Computed values

compound, space group, system, functional, remark, ionization potential [eV]
Ti2ZrHfSe8, "C2/m, No. 12", "two-dimensional crystal, 1-layer slab", HSE06+D3(BJ), doubtful: this k-mesh is coarse for a metal, 5.76
M-NbGdO4(010) surface, -, 5.5 Å thin film, HSE06, -, 8.04